Calculated properties

ωB97X-D3(BJ) predicts that the transition state of the gas-phase protolysis Pt(MeCp)(CH3)3 + PH3 → Pt(CH3)3(PH2) + MeCpH (singlet path; MeCpH: 1-methylcyclopentadiene) has a Pt-C distance (breaking bond) of 2.45 Å, a Pt-C Mayer bond order (breaking bond) of 0.64, a H-P distance (breaking bond) of 1.76 Å, a H-P Mayer bond order (breaking bond) of 0.43, a Pt-P distance (forming bond) of 2.35 Å and a Pt-P Mayer bond order (forming bond) of 0.75.

DFT-r2SCAN predicts that Ga on Zn's site next to interstitial O in InGaZnO4 (P2/m) (Ga and Zn ordered in rows, charge -1, C1 symmetry, further mode above the host's phonon bands: the only one calculated, largest on an O with 2 Ga and 1 Zn as neighbours) (remark: the defect has a further local mode, which wasn't calculated) has a harmonic wavenumber of 848 cm-1.

r2SCAN with semicore states predicts that an In atom (bonded to 5 O at 2.05 to 2.23 Å) in In-Zn-O in the amorphous phase (In:Zn at. ratio 2:1) (non-defective cell, melt-quench realization 7) (remark: such values missed their lab check, which had only other elements; a learned potential made the glass) has a quadrupole coupling C_Q of ¹¹⁵In of -170 MHz.

r2SCAN with a full core hole predicts that an O atom (of a hydroxyl; neighbours Zn at 2.03 Å (which has 4 O), Zn at 2.12 Å (4 O), Zn at 2.13 Å (4 O); H at 0.972 Å; 0.97 Å from the defect) at interstitial H (charge +1; as a hydroxyl; nearest metals Zn at 2.5 Å, Zn at 2.5 Å, Zn at 2.5 Å, Zn at 2.9 Å and Ga at 2.9 Å) in amorphous Ga-Zn oxide (Ga:Zn = 1:2) (1 eV broadening, energy scale calibrated to ZnO's measured peak) (remark: not checked against measurements; a learned potential made the glass) has a peak cross-section of the O K-edge absorption (1st of 3 peaks) of 1.35 Mb, a peak cross-section of the O K-edge absorption (2nd of 3 peaks) of 1.19 Mb and a peak cross-section of the O K-edge absorption (3rd of 3 peaks) of 0.44 Mb.

HSE06 (relaxed in HSE06) gives interstitial O in amorphous In-Ga-O with an In/Ga atomic ratio of 1/1 (site hosting a peroxo group at defect charge 0, one O having Ga and In neighbors at 2.00 and 2.16 Å respectively, its partner three In at 2.22, 2.34 and 2.53 Å) (remark: a learned potential made the glass; not checked against measurements, and a related check on crystals missed; one site in one model; includes a lasting rearrangement of the glass) an effective correlation energy U of -1.16 eV.

ωB97M-V/SMD//B3LYP-D4 predicts that HF2⁻-mediated In–O bond scission in the In2O3 model cluster In(OH)F(H2O)-OIn(OH)2(H2O) in water (3 added explicit waters, c(etchant) = 1 mol/L, via initial addition of the new group to the metal) (remark: this method missed its lab check; includes the metal's uptake of water; the metal may hold too few waters; forms with a further bridge, which can be much lower, were left out) has a Gibbs energy of the first transition state relative to the separated reactants (In-F forms, 25 °C) of -45.4 kJ/mol, a Gibbs energy of the first intermediate relative to the separated reactants (with the bond whole and a new group other than water on the metal, 25 °C) of -88.8 kJ/mol, a Gibbs energy of the second transition state relative to the separated reactants (In-F forms, 25 °C) of -47.7 kJ/mol, a Gibbs energy of the second intermediate relative to the separated reactants (with the bond whole and a new group other than water on the metal, 25 °C) of -93.7 kJ/mol and a Gibbs energy of the third transition state relative to the separated reactants (In-O breaks, 25 °C) of -51.5 kJ/mol.

DFT-HSE06 gives interstitial Cr in cubic indium sesquioxide (most stable configuration on the diffusion path) (remark: depends on the cell's size; a rival form or path lies close; not checked against measurements) a relaxation volume (charge +3, Fermi level at the valence band top) of 10.2 Å³ and a relaxation volume (charge +3, Fermi level at the conduction band bottom) of 28.0 Å³.

rev-vdW-DF2 gives chd adsorbed on Mo(110) precovered with 5.3 I per nm² (1.12 nm² cell, chd: 1,3-cyclohexadiene) (remark: this method missed its lab check on clean surfaces; the layer rearranges into a higher form than its reference, and a lower one may exist) an adsorption energy (negative if bound) of -0.44 eV and a change in adsorption energy from the clean surface (positive if weaker) of 2.23 eV.

DFT-r2SCAN predicts that the H_i-O_Ni defect pair (O off-center) in nickel monoaluminide (Pm-3m) (CsCl prototype, 108-site supercell, pair distance 2.47 Å, 2 common host neighbours, H coordinated by 2 Ni and 2 Al, O by 4 Al and 1 Ni) has a change in the relaxation volume on pairing of 0.2 Å³, a largest displacement of a host atom of 0.29 Å, a Bader charge of H of -0.65 e, a shortest H-Ni distance of 1.59 Å, a Bader charge of O of -1.70 e and a shortest O-Al distance of 1.94 Å.

r2SCAN on r2SCAN+rVV10 geometries gives the adsorbed product of the step OH* + H2S → SH* + H2O on hydroxylated anatase TiO2(001) surface (4.7 terminal OH/nm²) (coverage = 0.78/nm2) (remark: the real surface's full reconstruction is left out; the product may have lower forms) a shift of the vacuum level by the adsorbate (relative to the adsorbate-free surface) of 0.24 eV.

r2SCAN+rVV10 predicts that Lu-doped tetragonal (P42/nmc) ZrO2 with Lu on 6.25% of cation sites and compensating vacancies on 1.56% of O sites (on a (001) polar-phase template at 0% epitaxial strain, in its own energetically favored orientation, one Zr30Lu2O63 quasirandom configuration) has a mean bond length of O of 2.156 Å.

ωB97M-V//ωB97X-D3(BJ) gives the gas-phase dissociative ionization e⁻ + GeCl3(SMe) → GeCl3 + SMe⁺ (rearranged) + 2 e⁻ (remark: not checked against measurements) a thermochemical threshold energy at 0 K of 10.88 eV.

HSE06 ΔSCF on r2SCAN+rVV10 geometries gives a surface Hf atom (bonded to 4 F and 4 O; 2.2 Å below the adsorbate-free surface's top heavy atom) beside intact adsorbed EtCOOH on fluorinated (-111) face of monoclinic-phase HfO2 carrying 18.3 fluorine atoms per square nanometer (coverage = 0.76/nm2) (remark: its lab check passed, but had no case like this; the surface is metastable, as it has a lower form; its calibration, in a metal, may not carry over; a bond of the surface opens; less sure for a transition metal in a compound) a core-level Hf 4f7/2 binding energy (from the vacuum level of the adsorbate-free surface, calibrated to one measured line) of 24.85 eV.

r2SCAN on HSE06 geometries gives interstitial Ta in zincblende gallium(III) arsenide (F-43m) (charge +1, spin 1, about C3v symmetry, nucleus: Ga with 4 As at 2.44 to 2.45 Å, 4.7 Å from the atom with the most spin, mean of 6 alike) a net spin on the atom (in its Voronoi cell) of 0.008 electrons.

DFT-PBEsol predicts that the band of the C-C stretch of CH3 bonded to C (mixed with the rock of CH3 bonded to C; bend of CH bonded to two C and Ru; the lower in wavenumber of 2 such; one mode per cell) at the reacting site after the step Si-H* + Ru(EtCp)(dmpd) → Si-Ru(EtCp)* + Hdmpd (dmpd = 2,4-dimethylpentadienyl) on hydrogen-terminated silicon (100)-(2×1) with one hydrogen atom at each end of every dimer (computational cell 1.2 nm² in area) (remark: not checked against measurements; the product may have lower forms) has an infrared intensity (per cell, field normal to the surface) of 0.2 km/mol.

CCSD(T)//ωB97X-D3(BJ) gives the gas-phase dissociative electron attachment e⁻ + SiCl2(NMe2)2 → SiCl2(NMe2) + NMe2⁻ (remark: not checked against measurements) a thermochemical threshold energy at 0 K of 3.76 eV.